Calculated properties

clean Ge(111)-(2×2) with adatoms, reaction InCl3(g) → InCl2* + Cl* (dissociative adsorption; InCl2 goes to the Ge rest atom and Cl to the Ge adatom) at an adatom and the nearest rest atom (bare Ge and bare Ge), slab model with a 1.66 nm² lateral cell by transition-state theory on r2SCAN+rVV10 (remark: this method missed its lab check on barriers; the saddle may be that of another motion) -> base-10 logarithm of the rate constant (s⁻¹) at 300 °C, with the adsorbed state as the initial state 9.0, base-10 logarithm of the rate constant (s⁻¹) at 400 °C, with the adsorbed state as the initial state 9.5, base-10 logarithm of the rate constant (s⁻¹) at 500 °C, with the adsorbed state as the initial state 9.8
SiO2(101) surface (α-cristobalite) bearing 4.9 OH/nm² as single silanols, reaction O-Mn(C5H5)* + H2O + H2O → O-Mn(OH)* + CpH + H2O (co-reactant's ligand exchange; following O-H* + MnCp2 → O-Mn(C5H5)* + CpH; the grafted Mn is bonded to one O and one OH of the surface), slab model with a 1.63 nm² lateral cell by transition-state theory on ωB97M-V//r2SCAN+rVV10 (remark: r2SCAN+rVV10 missed its lab check on barriers; a higher saddle may lie on the way; a second program differs on some of this step's energies; the products lie above the transition state; the reference surface isn't in its lowest form; the reference surface relaxed to a lower form) -> base-10 logarithm of the rate constant (s⁻¹) at 100 °C, with the adsorbed state as the initial state -6.9, base-10 logarithm of the rate constant (s⁻¹) at 200 °C, with the adsorbed state as the initial state -2.8, base-10 logarithm of the rate constant (s⁻¹) at 300 °C, with the adsorbed state as the initial state -0.1, base-10 logarithm of the rate constant (s⁻¹) at 400 °C, with the adsorbed state as the initial state 1.8
OH- and H-passivated Si(100)-2×1 with one of each per dimer, lined up on opposite sides of the dimer row, reaction O-H* + O-SiH2(NEt2)* → (O)2SiH2* + HNEt2 (later ligand exchange; following O-H* + SiH2(NEt2)2 → O-SiH2(NEt2)* + HNEt2; the grafted Si is bonded to one O of the surface), simulation box cross-sectional area: 1.18 nm2 by transition-state theory on HSE06-D3(BJ)//r2SCAN+rVV10 (remark: r2SCAN+rVV10 missed its lab check on barriers; may be largely strain) -> log₁₀(k/s⁻¹) for barrier crossing at 100 °C 0.3, log₁₀(k/s⁻¹) for barrier crossing at 200 °C 2.8, log₁₀(k/s⁻¹) for barrier crossing at 300 °C 4.5, log₁₀(k/s⁻¹) for barrier crossing at 400 °C 5.7
β-Si3N4(0001) with 6.0 NH2 and 6.0 NH per nm², reaction N-H* + As(NMe2)3 → N-As(NMe2)2* + HNMe2 (first ligand exchange), 1.50 nm² cell by transition-state theory on rev-vdW-DF2//r2SCAN+rVV10 (remark: r2SCAN+rVV10 missed its lab check on barriers) -> log_10 k(100 °C) for barrier crossing by the adsorbed reactant (k in s⁻¹) -2.7, log_10 k(200 °C) for barrier crossing by the adsorbed reactant (k in s⁻¹) 0.5, log_10 k(300 °C) for barrier crossing by the adsorbed reactant (k in s⁻¹) 2.6, log_10 k(400 °C) for barrier crossing by the adsorbed reactant (k in s⁻¹) 4.0
otherwise clean Ge(001)-2×1 with one Ga atom as the first atom's dimer partner, reaction H* + H* → H2(g) (recombinative desorption) at neighbouring atoms of two dimers in one row (Ge-H and Ge-H), slab model with a 2.56 nm² lateral cell by transition-state theory on RPBE//r2SCAN+rVV10 (remark: r2SCAN+rVV10 missed its lab check on barriers) -> log10 of the rate constant in s⁻¹ at 300 °C 2.1, log10 of the rate constant in s⁻¹ at 400 °C 3.8, log10 of the rate constant in s⁻¹ at 500 °C 5.0
bare GaAs(111)A(2×2) slab, reaction Ga(C2H5)3(g) → Ga(C2H5)2* + C2H5* (dissociative adsorption; Ga(C2H5)2 goes to the As atom and C2H5 to the Ga atom) at two bonded surface atoms (bare Ga and bare As), slab model with a 1.66 nm² lateral cell by transition-state theory on HSE06-D3(BJ)//r2SCAN+rVV10 (remark: r2SCAN+rVV10 missed its lab check on barriers) -> base-10 logarithm of the rate constant (s⁻¹) at 400 °C, with the adsorbed state as the initial state 11.1, base-10 logarithm of the rate constant (s⁻¹) at 550 °C, with the adsorbed state as the initial state 11.3, base-10 logarithm of the rate constant (s⁻¹) at 700 °C, with the adsorbed state as the initial state 11.4
bare Si0.5Ge0.5(100) in the p(2×2) buckled-dimer reconstruction, etch step (*Ge)(*GeF)(*Si)SiF → (*Ge)(*Si)SiF2 + *Ge (F moving from its neighbour; once the site has reacted with 1 F2), simulation box with 1.22 nm² in-plane area by transition-state theory on r2SCAN+rVV10 (remark: this method missed its lab check on barriers; one random arrangement of the alloy) -> log10(k/s⁻¹) for barrier crossing at 25 °C -5.9, log10(k/s⁻¹) for barrier crossing at 250 °C 2.2, log10(k/s⁻¹) for barrier crossing at 600 °C 6.5
otherwise H-passivated Ge(001)-2×1 surface, reaction F* + H* → HF(g) (recombinative desorption) at facing atoms of two dimer rows (Ge-F and Sn-H), slab model with a 2.56 nm² lateral cell by transition-state theory on r2SCAN+rVV10 (remark: this method missed its lab check on barriers; a state with two lone dangling bonds may have a lower, spin-polarized form) -> log10 of the rate constant in s⁻¹ at 300 °C -2.5, log10 of the rate constant in s⁻¹ at 400 °C -0.1, log10 of the rate constant in s⁻¹ at 500 °C 1.6